trigonal CSi5 (P-3m1)
functional: DFT-r2SCAN
DOS within ~0.4 eV of EF: 0.099 states/eV per atom

orthorhombic Co5Cu2Al7 (Cmmm)
functional: BEEF-vdW
DOS within ~0.4 eV of EF: 0.494 states/eV per atom
spin polarisation near the Fermi level: -1.37 %
highest spin moment of any atom: 0.303 μ_B

tetragonal NiTaF6 (P4/mmm), P4/mmm-ordered, unlike-pair fraction 67%
functional: PBEsol+U
DOS within ~0.4 eV of EF: 0.350 states/eV per atom
spin polarisation near the Fermi level: 20.12 %
highest spin moment of any atom: 1.808 μ_B

tetragonal AuAlF5 (P4/n)
functional: rVV10
remark: doubtful: differences from other cells or methods may come from unequal k-meshes, smearings or other settings
DOS within ~0.4 eV of EF: 0.239 states/eV per atom

triclinic HfGeSn2Se8 (P-1)
functional: rev-vdW-DF2
DOS within ~0.4 eV of EF: 0.457 states/eV per atom

trigonal Sn7Ge4Si (P3m1)
functional: DFT-HSE06
DOS within ~0.4 eV of EF: 0.061 states/eV per atom

AgMg5 (I4/mcm), on the lattice of AgCd5
functional: DFT-r2SCAN
DOS within ~0.4 eV of EF: 0.366 states/eV per atom

hexagonal NpAlGa (P63/mmc)
functional: DFT-PBEsol
DOS within ~0.4 eV of EF: 1.568 states/eV per atom
spin polarisation near the Fermi level: 38.74 %
highest spin moment of any atom: 3.083 μ_B
configurational energy relative to the ordered P6/mmm structure containing 20% unlike pairs: -8.338 meV/atom

cubic LuLa3O (Pm-3m)
functional: DFT-PBEsol
DOS within ~0.4 eV of EF: 0.919 states/eV per atom
GH: 33.88 GPa
E_VRH: 85.59 GPa
highest phonon frequency at q = 0 for the cell used in the calculation: 345.7 cm⁻¹
ν (Hill average): 0.263
polycrystalline longitudinal elastic wave velocity vl: 3.688 km s⁻¹

Ir2ZnAl (Fm-3m)
functional: DFT-PBEsol
remark: doubtful
DOS within ~0.4 eV of EF: 0.269 states/eV per atom

hexagonal Sc5Ge3 (P63/mcm)
functional: DFT-r2SCAN
remark: doubtful: the average over energy may be far from the value at the Fermi level itself, and can even change the other way
DOS within ~0.4 eV of EF: 0.577 states/eV per atom

CuCoSb2O7 (C2), at 8 GPa
functional: TM
DOS within ~0.4 eV of EF: 0.303 states/eV per atom
spin polarisation near the Fermi level: -23.99 %
highest spin moment of any atom: 2.622 μ_B

trigonal Pd7Ni2Sn2Sb (P-3m1)
functional: DFT-r2SCAN
DOS within ~0.4 eV of EF: 0.507 states/eV per atom

hexagonal Ti2CuAl3 (P63/mmc)
functional: DFT-PBEsol
DOS within ~0.4 eV of EF: 0.819 states/eV per atom
spin polarisation near the Fermi level: -6.06 %
highest spin moment of any atom: 0.259 μ_B

rhombohedral Y7LuC3N (R3m), at 4.5 GPa
functional: r2SCAN+SOC
DOS within ~0.4 eV of EF: 0.661 states/eV per atom

orthorhombic La2FePdGe4 (Amm2), ferromagnetic order
functional: DFT-r2SCAN
DOS within ~0.4 eV of EF: 0.499 states/eV per atom
spin polarisation near the Fermi level: -21.46 %
highest spin moment of any atom: 2.413 μ_B

rhombohedral PdCo2RhO6 (R3), R3-ordered, unlike-pair fraction 25%
functional: DFT-PBEsol
DOS within ~0.4 eV of EF: 0.486 states/eV per atom
spin polarisation near the Fermi level: 14.06 %
highest spin moment of any atom: 0.333 μ_B

tetragonal VCoGe (P4/nmm)
functional: DFT-r2SCAN
DOS within ~0.4 eV of EF: 0.479 states/eV per atom
ΔE relative to the F-43m configuration: 387.6 meV/atom

rhombohedral SrCr4Se8 (R-3m), ferromagnetic (10-10) sheets with alternating magnetization
functional: DFT-r2SCAN
DOS within ~0.4 eV of EF: 0.381 states/eV per atom
highest spin moment of any atom: 2.932 μ_B
ΔE vs. ferromagnetic start: 40.16 meV per Cr atom
spin polarisation near the Fermi level: -2.63 %

monoclinic Mo4Ru6CoNi (Cm), uniaxial ε_[001] = +1.5%, ε⊥ = 0
functional: DFT-r2SCAN
DOS within ~0.4 eV of EF: 1.011 states/eV per atom
energy relative to the unstrained structure: 4.096 meV/atom
uniaxial normal stress (compression negative): 6.298 GPa

monoclinic Ta8NbV5 (Pm)
functional: DFT-r2SCAN
DOS within ~0.4 eV of EF: 1.427 states/eV per atom

cubic copper aluminate (CuAl2O4) (Fd-3m), +1% [001] uniaxial strain
functional: DFT-PBEsol
DOS within ~0.4 eV of EF: 0.481 states/eV per atom
spin polarisation near the Fermi level: -69.98 %
highest spin moment of any atom: 0.634 μ_B
energy relative to the unstrained structure: 0.195 meV/atom
uniaxial normal stress (compression negative): 0.928 GPa

tetragonal Zr4MoGa (P4/mcc)
functional: OFR2
DOS within ~0.4 eV of EF: 1.045 states/eV per atom

NiAlCl6 (C2/m)
functional: optPBE-vdW
DOS within ~0.4 eV of EF: 0.327 states/eV per atom
spin polarisation near the Fermi level: 79.34 %
highest spin moment of any atom: 0.671 μ_B

RhNiPt2Al4 (Imm2)
functional: HSEsol
DOS within ~0.4 eV of EF: 0.314 states/eV per atom

tetragonal Zr8Rh2FeNi (P4212), (001) in-plane biaxial strain of -2.25%
functional: SG4
DOS within ~0.4 eV of EF: 1.108 states/eV per atom

trigonal Hf3NbC2Si2 (P3m1)
functional: DFT-PBEsol
DOS within ~0.4 eV of EF: 0.390 states/eV per atom

μ-Nb6Co7 (R-3m)
functional: AM05
DOS within ~0.4 eV of EF: 1.356 states/eV per atom
spin polarisation near the Fermi level: -7.92 %
highest spin moment of any atom: 1.233 μ_B

monoclinic IrPtCo6Si4 (Pm), (001) in-plane biaxial strain of -1%
functional: DFT-PBEsol
DOS within ~0.4 eV of EF: 0.837 states/eV per atom
spin polarisation near the Fermi level: -10.30 %
highest spin moment of any atom: 0.587 μ_B
energy relative to the unstrained structure: 2.279 meV/atom
mean in-plane stress σ∥ (positive = tensile): -3.288 GPa

hexagonal TiCo6Ge6 (P6/mmm), -1% [11-20] uniaxial strain
functional: DFT-r2SCAN
DOS within ~0.4 eV of EF: 0.639 states/eV per atom
energy relative to the unstrained structure: 1.230 meV/atom
uniaxial normal stress (compression negative): -2.825 GPa

orthorhombic MnFeGa (Pnma)
functional: DFT-HSE06
DOS within ~0.4 eV of EF: 0.313 states/eV per atom
spin polarisation near the Fermi level: -7.85 %
highest spin moment of any atom: 3.966 μ_B

CoAuAgSn2 (P3m1), spins alternating (10-10) planes
functional: DFT-PBEsol
DOS within ~0.4 eV of EF: 0.450 states/eV per atom
highest spin moment of any atom: 0.002 μ_B
energy relative to the ferromagnetically initialized state: 0.39 meV per Co atom